Compound  Symmetry  System  Method  Remark  (1-/2-) defect level above the top of the valence band [eV]
rutile GeO2  #136  V_Ge  PBE0  the host may rearrange around v_Ge(-1); v_Ge can rearrange into a lower defect  2.14